Computed values

Formula  Functional  Remark  E_diss at 0 K [eV]
gas-phase unimolecular decomposition of the SbH2(SH) cation to the SbH2 cation and neutral SH  ωB97M-V//ωB97X-D3(BJ)  not checked against measurements  2.16